HISS+SOC predicts that the tantalum tungsten molybdenum phosphide TaWMoP$_3$ (R3) has a density of states within about 0.2 eV of the Fermi level of 0.377 states/eV per atom.

SevenNet-0 (machine-learned potential) gives BaGeF (R$\bar{3}$m) an elastic constant C44 of 16.38 GPa, a Poisson's ratio (Hill average) of 0.360, a longitudinal speed of sound in a polycrystal of 3.858 km/s, a transverse speed of sound in a polycrystal of 1.804 km/s and an elastic Debye temperature of 205.6 K.

PET-OMat-S (machine-learned potential) gives the yttrium gallium arsenide Y$_4$GaAs$_5$ (Imm2) a bulk modulus of 44 GPa.

r2SCAN+rVV10 gives Mg3RhGa2 (Immm) a formation energy of -0.3 eV per atom.

DFT (LDA) predicts that the rhodium bromide RhBr$_3$ (C2/m) (at a pressure of 1 GPa) has a volume of 24 Å³ per atom.

MACE-MPA-0 (machine-learned potential) gives the zinc vanadium nitride ZnV$_2$N$_4$ (Fd$\bar{3}$m) (lattice fixed to that of ZnTa$_2$N$_4$) (remark: without LO-TO splitting) a highest zone-center phonon frequency of 544 cm⁻¹.

CHGNet 0.3.0 (machine-learned potential) predicts that Sc$_3$NiCu$_2$ intermetallic (Cmmm) (at a pressure of 8 GPa) has a volume of 16 Å³ per atom.

HISS+SOC predicts that La$_4$Se$_3$SCl$_4$ (Pm) has a theoretical band gap of 2.4 eV.